Compound; Symmetry; System; Method; Remark; Result
CaZrO₃; P3m1; (112̄0)-oriented surface, 3.5 Å film; LDA; -; "mean distance to the nearest neighbour 2.021 Å; distance between the film's outermost nuclei 2.587 Å; shortest distance between two atoms 1.976 Å"
InGa2AlP4; Cm; (010) surface, 9.8 Å film; PBEsol; -; "mean distance to the nearest neighbour 2.357 Å; distance between the film's outermost nuclei 8.482 Å; shortest distance between two atoms 2.291 Å"
FeB-type HfSi; -; (001)-oriented surface, 5.2 Å film; LDA; -; "mean distance to the nearest neighbour 2.523 Å; distance between the film's outermost nuclei 4.209 Å; shortest distance between two atoms 2.386 Å"
α-Co₂Si; -; (010)-oriented surface, 3.7 Å film; PBE; -; "mean distance to the nearest neighbour 2.373 Å; distance between the film's outermost nuclei 2.324 Å; shortest distance between two atoms 2.340 Å"
HfMoFe2Sb2; R3m; (11-20) surface, 4.2 Å film; PBEsol; doubtful; "mean distance to the nearest neighbour 2.374 Å; distance between the film's outermost nuclei 2.594 Å; shortest distance between two atoms 2.197 Å"
SnBiSbSe₄; R3m; 2D slab, 1 layer; rVV10; -; "mean distance to the nearest neighbour 2.938 Å; height between the outermost atoms 10.64 Å; lattice constant a 4.192 Å"
double perovskite MgLa₂TiO₆; -; (010)-oriented surface, 5.6 Å film; PBEsol; -; "mean distance to the nearest neighbour 1.990 Å; distance between the film's outermost nuclei 4.758 Å; shortest distance between two atoms 1.825 Å"
rutile GeO₂; P4₂/mnm; (100)-oriented surface, 4.4 Å film; PBEsol; -; "mean distance to the nearest neighbour 1.833 Å; distance between the film's outermost nuclei 4.130 Å; shortest distance between two atoms 1.830 Å"
Fe3Co; Pmma; (100) surface, 7.9 Å film; PBEsol; -; "mean distance to the nearest neighbour 2.392 Å; distance between the film's outermost nuclei 5.950 Å; shortest distance between two atoms 2.345 Å"
BeZn₃S₃Se; R3m; (112̄0)-oriented surface, 3.8 Å film; PBEsol; -; "mean distance to the nearest neighbour 2.172 Å; distance between the film's outermost nuclei 2.653 Å; shortest distance between two atoms 2.001 Å"
β-Ga₂Se₃; Cc; (010)-oriented surface, 12.0 Å film; PBE; -; "mean distance to the nearest neighbour 2.401 Å; distance between the film's outermost nuclei 10.34 Å; shortest distance between two atoms 2.343 Å"
GaAlS3; C2/m; (001) surface, 20.6 Å film; PBE; -; "mean distance to the nearest neighbour 2.309 Å; distance between the film's outermost nuclei 19.45 Å; shortest distance between two atoms 2.262 Å"
Na₂BrF; P4/mmm; (110)-oriented surface, 11.2 Å film; PBE; -; "mean distance to the nearest neighbour 2.536 Å; distance between the film's outermost nuclei 9.006 Å; shortest distance between two atoms 2.248 Å"
Zr₂N₂O; Pnma; (001)-oriented surface, 16.8 Å film; PBEsol; -; "mean distance to the nearest neighbour 2.126 Å; distance between the film's outermost nuclei 15.97 Å; shortest distance between two atoms 1.981 Å"
monoclinic InGaO₃; C2/m; (001)-oriented surface, 11.8 Å film; PBEsol; -; "mean distance to the nearest neighbour 1.895 Å; distance between the film's outermost nuclei 10.84 Å; shortest distance between two atoms 1.815 Å"
Ge₂STe; Cm; (010)-oriented surface, 6.0 Å film; PBEsol; -; "mean distance to the nearest neighbour 2.484 Å; distance between the film's outermost nuclei 4.143 Å; shortest distance between two atoms 2.227 Å"
Li₂NbBiO₆; R3̄; (112̄0)-oriented surface, 10.4 Å film; PBEsol; -; "mean distance to the nearest neighbour 1.945 Å; distance between the film's outermost nuclei 9.713 Å; shortest distance between two atoms 1.767 Å"
rock-salt ZnO; -; (110)-oriented surface, 9.0 Å film; r2SCAN; -; "mean distance to the nearest neighbour 2.046 Å; distance between the film's outermost nuclei 7.450 Å; shortest distance between two atoms 2.023 Å"
CaCrO4; I41/amd; (110) surface, 5.2 Å film; PBE; doubtful; "mean distance to the nearest neighbour 1.764 Å; distance between the film's outermost nuclei 4.589 Å; shortest distance between two atoms 1.633 Å"
Ti₂VN₃; I4/mmm; (001)-oriented surface, 18.8 Å film; r2SCAN; -; "mean distance to the nearest neighbour 2.046 Å; distance between the film's outermost nuclei 16.96 Å; shortest distance between two atoms 1.940 Å"
Pt2Mo-type VNi2; Immm; (001) surface, 11.3 Å film; PBEsol; -; "mean distance to the nearest neighbour 2.472 Å; distance between the film's outermost nuclei 9.903 Å; shortest distance between two atoms 2.469 Å"
Co₃Fe₂Ni; Pmm2; (110)-oriented surface, 6.0 Å film; PBEsol; -; "mean distance to the nearest neighbour 2.420 Å; distance between the film's outermost nuclei 4.138 Å; shortest distance between two atoms 2.389 Å"
FeTi₂S₄; C2/m; (001)-oriented surface, 5.1 Å film; PBEsol; -; "mean distance to the nearest neighbour 2.243 Å; distance between the film's outermost nuclei 4.446 Å; shortest distance between two atoms 2.205 Å"
WP; -; (100) film, about 9 Å thick, with C for the outermost P; PBE; -; "mean distance to the nearest neighbour 2.310 Å; height between the outermost atoms 6.455 Å; distance from a replaced site to the nearest atom of the rest of the film 2.206 Å"